Simulation summary

With DD-r2SCANH, we obtain for Al2Si7C7N2 in Cmc21 a bandgap difference (lowest direct − fundamental, DD-r2SCANH) of 0.53 eV. With DD-r2SCANH with spin-orbit coupling, we obtain for RhSiSe in P2$_{1}$/c a bandgap difference (lowest direct − fundamental, DD-r2SCANH) of 0.12 eV. With DD-r2SCANH, we obtain for V$_{4}$CaO$_{11}$ in Cmcm a bandgap difference (lowest direct − fundamental, DD-r2SCANH) of 0.03 eV.